Calculated properties

With RPBE on rescaled PBEsol geometries, we obtain for a freestanding [100]-oriented nanowire, 0.45 nm in diameter, of CoAl (space group Pm-3m, #221) (Al2Co2 per period, 4 atoms in total) (remark: not checked against measurements) a per-atom excess energy E_exc vs. bulk (0 K) of 1.518 eV/atom and an excess energy normalized by the nominal surface area at 0 K of 2.35 J/m^2.